Computed values

formula; space group; case; method; result
AuInSn; P63mc; Li substituting for Au, 1 in 8; hybrid DFT (HSE06); electronic density of states near the Fermi level (within about 0.4 eV) 0.349 states/eV per atom
orthorhombic V2ZrCrN4; Pmmm, No. 47; -; DFT (r2SCAN); "electronic density of states near the Fermi level (within about 0.4 eV) 0.487 states/eV per atom; electron spin polarization in an energy window around E_F 57.93 %; Voigt–Reuss–Hill shear modulus 163.6 GPa; aggregate Young's modulus Y (VRH) 397.3 GPa; largest local spin magnetic moment μ_spin 2.544 Bohr magnetons; Poisson's ratio from the Hill-averaged bulk and shear moduli 0.215"